Simulation summary

Formula	Symmetry	Case	Functional	Remark	Result
hydroxylated (0001) surface of α-Al₂O₃ at a bridging OH coverage of 15.3 nm⁻²	-	band of the Ti-O stretch of O bonded to two Al and Ti (mixed with the Al-O stretch of O bonded to two Al and Ti; one mode per cell) at the reacting site after the step O-SiMe3* + TiCl4 → O-TiCl3* + SiMe3Cl (earlier: SiMe3(NMe2) binds at O-H and loses NMe2 as HNMe2), 1.4 nm² supercell	rev-vdW-DF2	not checked against measurements; the product may have lower forms	infrared band strength per cell for out-of-plane polarisation 110 km/mol
monoclinic hafnium(IV) oxide	-	Pb_Hf, charge -1, spin 1/2, about C1 symmetry, nucleus: Pb with 7 O at 2.16 to 2.46 Å, part of the defect and with the most spin	HSE06 hybrid DFT	this charge is never the stable one	local spin population from Voronoi analysis 0.346 electrons; Ns↑ − Ns↓ in the atom's PAW sphere 0.363 electrons; p-orbital spin population in the atom's PAW sphere 0.001 electrons; d-projected spin magnetization within the atom's PAW sphere 0.001 electrons
short-circuited metal-ferroelectric-metal capacitor with (001)-oriented Pca21 Hf₀.₅Zr₀.₅O₂ and RuAl(110) electrodes	-	8 cation planes thick, ordered alloy, CsCl-type RuAl strained to fit the film, abrupt single-domain model, polarization counted from cubic fluorite, with 1 O added for each outermost cation at its top interface, polarized toward the top interface, planes counted from the interface that the polarization points away from	r2SCAN+rVV10	not checked against measurements	PDOS of cation plane 1 at the Fermi level 0.066 per eV per cation; PDOS of cation plane 2 at the Fermi level 0.0036 per eV per cation; PDOS of cation plane 3 at the Fermi level 0.00028 per eV per cation; PDOS of cation plane 4 at the Fermi level 2e-05 per eV per cation; PDOS of cation plane 5 at the Fermi level 1.5e-05 per eV per cation; PDOS of cation plane 6 at the Fermi level 0.00020 per eV per cation
diamond (Fd-3m) with Te on 1.56% of the C sites (2.8×10²¹ cm⁻³)	-	periodic array of neutral dopants, at the undoped r2SCAN lattice, site symmetry 3m, no spin-orbit coupling	TASK on r2SCAN geometries	not checked against measurements; another form is close in energy, and other methods may prefer it	doping-induced valence band edge shift (aligned at the host cores) 0.091 eV; Bloch character retained by the valence band edge 91 %; percentage contribution of tellurium to the valence band maximum (VBM) 5.4 %
post-reaction complex of the ligand exchange RhCl₃ + SiH₂I₂ → RhCl₂I + SiH₂ClI in the gas phase	-	S = 0	ωB97X-D3(BJ)	a ground state's spin is unsure	ΔS(298 K, 1 bar) relative to separated reactants -179.0 J/(mol K)
hydroxylated (0001) surface of wurtzite ZnO with 5.6 bridging OH groups per nm²	-	C atom (bonded to O, and to O and Zn of the surface) of intact adsorbed CO, θ = 0.92 nm⁻²	HSE06 ΔSCF on r2SCAN+rVV10 geometries	the slab has an unscreened polarization field; the slab's own field lowers the top's lines by roughly 0.2 eV against the substrate's; a bond of the surface opens	C 1s BE (vs. E_vac of the adsorbate-free surface, one-point calibration to experiment) 290.13 eV
WCl₆/H₂ thermal ALD process for W on W(110)	-	doses: 10 Pa for 2 s then 100 Pa for 10 s, with 5 s purges	a mean-field microkinetic model on optB88-vdW//rev-vdW-DF2 (worse than guessing on published processes)	this model missed its lab check; depends on steps whose barriers are unknown; self-limited growth	net growth per cycle (GPC) of W at 400 °C 0.62 atoms/nm²
amorphous Si4O5N2	-	reaction Si-O + HCl → Si-Cl + H-O of one molecule with one Si-O bond, at one 1.61 Å bond picked as typical, with the attacked Si bonded to 2 O and 2 N, and the leaving O to 2 Si at an angle of 167° to the bond	PBE0-D3(BJ) on r2SCAN+rVV10 geometries	not checked against measurements; a learned potential made the glass	reactant complex energy with respect to the isolated molecule and the empty glass 0.47 eV
•Si≡Si3 defect near the Al₂O₃/Si(001) interface	-	0.5 Å into the Si from interface 2, the lower (001) face of Si against Al2O3, total charge +1, reaction: Si-H → bare Si + H in a nearby bond	HISS + transition-state theory with a kT/h prefactor	one path at one site in one model; the same calculation in HSE06 missed its lab check	log10 of the backward rate constant in s⁻¹, including ZPE correction, at 125 °C 3.0; log10 of the backward rate constant in s⁻¹, including ZPE correction, at 400 °C 7.3
the reaction BH2OC(CF3)(CHC(CF3)(O))* → BHOC(CF3)(CHC(CF3)(O))* + H* on Rh(100)	-	-	rev-vdW-DF2	-	r(B···H) of the scissile bond in the transition structure 1.73 Å; magnitude of the imaginary frequency at the transition state in the rigid-slab approximation 343 cm⁻¹; net Bader charge on the adsorbate in the activated complex -0.74 e
gas-phase protolytic ligand exchange between Ti(CH₃)Cl₃ and HN(CH₃)₂ forming Ti(N(CH₃)₂)Cl₃ and CH₄	-	-	transition-state theory with Eckart tunneling on r2SCAN-D4//ωB97X-D3(BJ)	the same calculation in ωB97M-V missed its lab check on rates	log10 k at 100 °C (high-pressure limit, k in cm³ molecule⁻¹ s⁻¹) -19.3; log10 k at 200 °C (high-pressure limit, k in cm³ molecule⁻¹ s⁻¹) -18.5; log10 k at 300 °C (high-pressure limit, k in cm³ molecule⁻¹ s⁻¹) -17.9; log10 k at 400 °C (high-pressure limit, k in cm³ molecule⁻¹ s⁻¹) -17.4
otherwise hydrogen-covered silicon (001)-(2×1) surface with SB steps in the rebonded configuration	-	reaction Ge2H6(g) → Ge2H5* + H* (dissociative adsorption) at the two atoms of the upper terrace's last dimer (bare Si and bare Si), surface cell area 4.73 nm²	rev-vdW-DF2//r2SCAN+rVV10	not checked against measurements	ΔE_ads before reaction (negative if bound) -0.39 eV; overall reaction energy, from the separated reactants to the product -2.39 eV
wurtzite aluminium nitride	P6₃mc, No. 186	Zn_Al–V_Al center, charge -1, spin 3/2, about Cs symmetry, nucleus: N with 3 Al at 1.86 to 1.89 Å, 3.49 Å from the atom with the most spin, mean of 2 alike	HSE06 hybrid DFT	-	p-orbital spin population in the atom's PAW sphere 0.484 electrons
the Σ3 (112)[1-10] symmetric tilt grain boundary in fcc Ir	-	pulled along its normal at 0 K with the lateral lattice held, 32-site bicrystal 2.7 Å across at its narrowest with boundaries 13 Å apart, 450 eV cutoff, strain counted from the clean bicrystal's length	r2SCAN meta-GGA	-	bond length of the Ir–Ir neighbors most stretched under load at peak stress 3.67 Å; radius of the largest void, to the nearest nucleus, at the highest stress 2.3 Å; maximum lateral displacement between neighbouring atoms at peak stress 0.4 Å
perovskite SrZrO3 with 1 La for Sr and 1 N for O in 8 formula units	-	lowest arrangement found, stress-free, space group Pm, pseudocubic axes a ≤ b ≤ c	DFT-LDA	the same calculation in r2SCAN+rVV10 missed its lab check; the cell is polar, so this may be a frozen ferroelectric's response	soft-mode frequency ωs in the a direction 151 cm⁻¹; soft-mode wavenumber along b 157 cm⁻¹; soft phonon frequency for polarization along c 110 cm⁻¹; a-axis soft-mode contribution normalized to the a-axis ionic dielectric constant 0.13; b-axis soft-mode contribution normalized to the b-axis ionic dielectric constant 0.15; soft-mode fraction of the ionic dielectric constant along c 0.21
Si₃Ge (P-4m2) doped with titanium to 7.5×10²⁰ cm⁻³ (2.08% of the silicon sites)	-	ordered alloy, periodic array of neutral dopants, site beside 2 Si and 2 Ge, at the undoped r2SCAN lattice, no spin-orbit coupling	TASK on r2SCAN geometries	not checked against measurements	energy of the conduction valley at 0.33 of the way from Γ to Z relative to the band edge in the undoped host 0.254 eV
hexagonal elemental ruthenium	P6₃/mmc, No. 194	cleavage through a sheet of In on Ru sites in the (0001) plane, 1 In per 4 primitive in-plane unit cells (planar density 3.95 × 10¹⁴ cm⁻²), electrically neutral cell, fracture plane between layers initially 2.13 Å apart	PBEsol on rescaled r2SCAN geometries	the same calculation in r2SCAN missed its lab check; may be of another magnetic state	change in relaxed work of separation per In atom (bulk-to-surface segregation energy, negative if embrittling) -2.42 eV; relative change in relaxed W_sep vs. the pure crystal -25.2 %
amorphous In-Ga oxide (In:Ga = 1:5)	-	O atom (bonded to 3 Ga; 3.46 Å from the defect) at an O vacancy with one H 2.2 Å away (charge -1; as H on metal; the missing O was bonded to 3 Ga; the metals nearest to the vacant site are Ga at 1.5 Å, Ga at 1.6 Å, Ga at 2.2 Å, In at 3.2 Å and Ga at 3.4 Å)	r2SCAN meta-GGA	not checked against measurements; a learned potential made the glass; metals trap two of the electrons, and in HSE06 such forms are almost never as stable as charge +1; without the cell's charged background, about 0.2 eV higher per unit of positive charge; with the core hole its sign may differ	initial-state O 1s binding energy relative to the average for oxygen in the defect-free film -0.28 eV; ΔEB(O 1s, initial state) with respect to the same site in the defect-free cell -0.18 eV
amorphous oxide with a metal composition of In:Ga:Zn = 1:3:2	-	O atom (neighbours Zn at 1.84 Å (which has 3 O), Ga at 1.94 Å (5 O), In at 2.19 Å (6 O); 2.63 Å from the defect) at interstitial H (charge -1; as H on metal; nearest metals Zn at 1.8 Å, In at 2.0 Å, Zn at 2.0 Å, Ga at 3.1 Å and Zn at 3.6 Å)	r2SCAN meta-GGA	such values missed their lab check; a learned potential made the glass; usually not the lowest form at this charge; includes a lasting rearrangement of the glass; the sign means little, as η is near 1	NQCC C_Q for ¹⁷O -4.02 MHz; EFG asymmetry parameter η 0.94
amorphous InZnO_x (In/Zn = 1/2)	-	O atom (bonded to 2 In and 2 Zn; 3.59 Å from the defect) at an O vacancy holding one H (charge -1; as H on metal; the missing O was bonded to 2 In and 2 Zn; nearest metals In at 1.9 Å, Zn at 2.1 Å, Zn at 2.1 Å, In at 2.2 Å and Zn at 3.5 Å)	r2SCAN meta-GGA	such values missed their lab check; a learned potential made the glass; it may ionize in a larger cell; metals trap two of the electrons, and in HSE06 such forms are almost never as stable as charge +1	NQCC C_Q for ¹⁷O 1.62 MHz; EFG asymmetry parameter η 0.53
elementary step Ni(CH₂CHCH₂)₂* → Ni(CH₂CHCH₂)* + CH₂CHCH₂* on NiSi(111) (Ni/Si termination) precovered with 2.6 H per nm²	-	1.16 nm² surface supercell	harmonic transition-state theory on rev-vdW-DF2	this method missed its lab check on clean surfaces' barriers; the layer rearranges into a higher form than its reference, and a lower one may exist; may be too fast, as any rise to the separated fragments isn't counted	log₁₀ of the forward rate constant kf (s⁻¹) at 200 °C 8.2; log₁₀ of the forward rate constant kf (s⁻¹) at 300 °C 8.9; log₁₀ of the forward rate constant kf (s⁻¹) at 400 °C 9.5; decadic logarithm of the reactive sticking coefficient at 300 °C in the absence of blocking by the layer 0.0
TiSi2	Cmcm	V migration by the interstitial mechanism, axes a < c < b	r2SCAN meta-GGA	-	Bader charge of V in the lowest-energy configuration 0.22 e; magnetic moment of V in the lowest-energy state 0 Bohr magnetons; relaxation volume Ω_rel of the lowest-energy state 25.8 Å3; d_min(V-Si) in the lowest-energy configuration 2.21 Å; d_min(V-Ti) in the lowest-energy configuration 2.59 Å
amorphous oxide with a metal composition of In:Ga:Zn = 10:1:1	-	O atom (bonded to 4 In; 2.60 Å from the defect) at an O vacancy holding one H (charge +1; as H on metal; the missing O was bonded to 4 In; nearest metals In at 2.1 Å, In at 2.1 Å, In at 2.5 Å, In at 2.9 Å and Zn at 3.7 Å)	r2SCAN meta-GGA	such values missed their lab check; a learned potential made the glass	NQCC C_Q for ¹⁷O 1.91 MHz; EFG asymmetry parameter η 0.49
cubic Y2O3	Ia-3	Ge on Y's site next to Ge on Y's site, in its lowest form at each charge	DD-r2SCAN	not checked against measurements	E(−2/0) - E_VBM 4.99 eV; pressure coefficient of the (0/-2) transition level relative to the valence band maximum 46 meV/GPa; pressure derivative of the (0/-2) level depth below the conduction-band minimum -17 meV/GPa